## ReMoS4, nanosheet, in-plane εxx = εyy = +4.5%
DFT-r2SCAN results
WF: 4.68 eV